First-principles data

Compound, Symmetry, System, Functional, Result
MoSiC2, No. 186, "(0001) in-plane biaxial strain of +2%, no out-of-plane cell relaxation", GGA-PBEsol, mean distance to the nearest neighbour 1.952 Å; shortest distance from Si to its first shell of neighbours 1.908 Å; longest distance from Si to its first shell of neighbours 1.959 Å
CdK2SiSe4, No. 82, "ε = +1.5% along [110], all other strain components zero", GGA-PBE, mean distance to the nearest neighbour 2.633 Å; shortest distance from Se to its first shell of neighbours 2.308 Å; longest distance from Se to its first shell of neighbours 2.309 Å
Bi2Cu3Ag3, No. 25, "(001) in-plane biaxial strain of +3%, no out-of-plane cell relaxation", GGA-PBE, mean distance to the nearest neighbour 2.763 Å; shortest distance from Ag to its first shell of neighbours 2.755 Å; longest distance from Ag to its first shell of neighbours 3.322 Å
RbOH, No. 11, "(001) in-plane biaxial strain of +1.6%, no out-of-plane cell relaxation", GGA-PBE, mean distance to the nearest neighbour 1.577 Å; shortest distance from O to its first shell of neighbours 0.973 Å; longest distance from O to its first shell of neighbours 0.973 Å
In4Se3S, -, "sheet, +2.4% biaxial strain in its plane", r²SCAN, mean distance to the nearest neighbour 2.630 Å; height between the outermost atoms 5.271 Å; shortest distance from S to its first shell of neighbours 2.564 Å; longest distance from S to its first shell of neighbours 2.576 Å
AlLaO3, No. 221, in the LaTiO3 lattice, GGA-PBEsol, mean distance to the nearest neighbour 2.118 Å; mean distance from the Al site to its 6 nearest neighbours 1.956 Å
Sn3GeSi2N8, Pm, "-2.25% biaxial strain in the (001) plane, other dimensions held", GGA-PBE, mean distance to the nearest neighbour 1.837 Å; shortest distance from Sn to its first shell of neighbours 1.976 Å; longest distance from Sn to its first shell of neighbours 2.084 Å
InGaZnO4, R3m, "+2.4% biaxial strain in the (0001) plane, other dimensions held", GGA-PBEsol, mean distance to the nearest neighbour 2.014 Å; shortest distance from O to its first shell of neighbours 1.962 Å; longest distance from O to its first shell of neighbours 2.232 Å